First-principles data

formula; case; method; remark; result
hydroxylated monoclinic HfO2 (001) facet with 7.6 μ-OH groups per nm²; N atom (bonded to N) of intact adsorbed N2O, at a coverage of 0.95/nm²; r2SCAN ΔSCF on r2SCAN+rVV10 geometries; not checked against measurements; N 1s initial-state shift vs N bound to N in gaseous N2O 0.82 eV
(0001) surface of β-Si3N4 with NH2 and NH coverages of 6.0 and 6.0 nm⁻²; "N atom (in NH; bonded to H, and to N of the surface; accepting an H bond from N) of reacted atomic N (turned into NH (with H from the slab, on N)), at a coverage of 0.67/nm²"; r2SCAN ΔSCF on r2SCAN+rVV10 geometries; "not checked against measurements; other products may be lower; about the mean of a spin-split line"; initial-state contribution to the N 1s core-level shift relative to N bonded to 3 H in gas-phase NH3 0.09 eV